When CHfMoSi in R3m, rhombohedral is calculated with PET-OMat-S (machine-learned potential), the volume is 14.3 Å³/atom. We ran MACE-MPA-0 (machine-learned potential) on CuPt-ordered GaP₀.₅As₀.₅ in R3m, rhombohedral (+3% uniaxial strain along [0001]) and found that its energy relative to the unstrained cell is 7.303 meV/atom and its uniaxial stress, positive in tension is 3.502 GPa. We ran r²SCAN on the hafnium niobium chromium carbide HfNb₂CrC₄ in R3m, rhombohedral and found that its net magnetic moment is 0.29 μB/atom. We ran PET-OMAD-S (machine-learned potential) on Nb₃Mo₃PtAl intermetallic in R3, rhombohedral (+2% uniaxial strain along [0001]) and found that its energy relative to the unstrained cell is 3.970 meV/atom and its uniaxial stress, positive in tension is 4.002 GPa. When Co₂Hf₃Sn₄ intermetallic in Cm, monoclinic is calculated with PBE, the largest spin moment on one atom is 0.000 μB. We ran PBE on Ni₃Cu₃Sn₂ intermetallic in Pm, monoclinic and found that its density of states within about 0.2 eV of the Fermi level is 0.490 states/eV per atom. We ran PBEsol on ZrTa2C2Si in P-3m1 and found that its lattice constant a is 3.174 Å, its lattice constant c is 9.269 Å, its density is 10.38 g/cm³ and its mean distance to the nearest neighbour is 2.282 Å. We ran PBE on indium phosphide (InP) (+1.2% shear strain between [110] and [001]) and found that its lowest optical phonon at the zone centre (negative if imaginary) is 281.8 cm⁻¹. We ran PBE+D3(BJ) on ordered VS₀.₅Se₁.₅ in P3m1, trigonal and found that its net magnetic moment is 0.26 μB/atom. When WAu intermetallic in Pm-3m, cubic is calculated with MACE-MPA-0 (machine-learned potential) (remark: without LO-TO splitting), the highest zone-center phonon frequency is 95 cm-1. When zinc blende Si₀.₅Ge₀.₅ is calculated with GFN1-xTB (tight binding), the volume is 23.1 Å³/atom. We ran PBE on a sheet of germanium monoxide (GeO) and found that its mean electron effective mass is 0.73 m_e. We ran PBE on the scandium gallium aluminum nitride ScGa₃Al₂N₆ in P3m1, trigonal and found that its theoretical band gap is 2.43 eV. We ran LDA (VWN) on the cobalt nickel silicide Co₂NiSi₆ in I4/mmm, tetragonal and found that its density of states within about 0.2 eV of the Fermi level is 0.245 states/eV per atom. We ran HSE06@PBE on AlBN₂ in P3m1, trigonal (+3% biaxial strain in the (0001) plane) and found that its theoretical band gap is 5.12 eV. When Ba2LaSbO6 in R-3 (+2% biaxial strain in the (0001) plane, other dimensions held) is calculated with PBE, the energy relative to the unstrained cell is 10.59 meV/atom and the mean in-plane stress, positive in tension is 4.877 GPa.